Ta2MoSi6 (tantalum molybdenum silicide) (#21), (001) facet, 19.6 Å thick film by GGA-PBE → DOS near E_F (about ±0.2 eV) 0.497 states/eV per atom
Ru2PtNi (Cm), (010) surface, 4.0 Å film by r2SCAN meta-GGA → DOS near E_F (about ±0.2 eV) 1.550 states/eV per atom
PtPdSi2 (platinum palladium silicide) (#26), (010) facet, 12.0 Å thick film by r2SCAN+SOC → DOS near E_F (about ±0.2 eV) 0.445 states/eV per atom
B2 nickel monoaluminide, (110) facet, 12.1 Å thick film by AM05 → DOS near E_F (about ±0.2 eV) 0.476 states/eV per atom
TaW, (100) film, about 8 Å thick, with Ti for the outermost Ta by r2SCAN meta-GGA → DOS near E_F (about ±0.2 eV) 1.090 states/eV per atom
NbC (niobium carbide), film, in (001) orientation,, with a thickness of about 9 Å by PW91 → DOS near E_F (about ±0.2 eV) 0.407 states/eV per atom
Pt3S2Se4 (Cm) by DFT-LDA → DOS near E_F (about ±0.2 eV) 0.199 states/eV per atom
GeNiPdSi (#31), (100) facet, 3.4 Å thick film by GGA-PBEsol → DOS near E_F (about ±0.2 eV) 0.483 states/eV per atom